Calculated properties

According to DFT-PBEsol, SnGe [I-4m2, #119] has a unit-cell edge length a of 5.426 Å, a cell parameter along the c axis of 3.058 Å, a ρ_calc of 7.058 g/cm3 and a ⟨dNN⟩ of 2.819 Å.
At the rev-vdW-DF2 level, AgCrP2Se6 [C2, #5] shows a unit-cell edge length a of 6.332 Å, a cell parameter along the b axis of 10.97 Å, a cell parameter along the c axis of 6.970 Å, a ρ_calc of 4.981 g/cm3, a ⟨dNN⟩ of 2.327 Å and a conventional unit-cell parameter β of 106.7 °.